compound, symmetry, case, method, remark, "S (900 K, doping 1e+18 cm⁻³) [μV/K]", "S (900 K, doping 1e+19 cm⁻³) [μV/K]", "S (900 K, doping 1e+20 cm⁻³) [μV/K]", "S (900 K, doping 1e+21 cm⁻³) [μV/K]"
Sm3TlC, Pm-3m, electron transport, r²SCAN with spin–orbit coupling, "The undoped crystal's own electrons and holes change the coefficient by 10 μV/K or more up to 10²⁰ per cm³ at 300 K, up to 10²¹ at 600 K and up to 10²¹ at 900 K, and the second set's often at heavier doping and lower temperature too. Those values, of which some even have their sign reversed, hang on the overlap, and on giving electrons and holes the same relaxation time. r2SCAN can close a real gap. In the DFT code and without spin-orbit coupling, HSE06 gives these bands no gap", 9, 9, 1, -60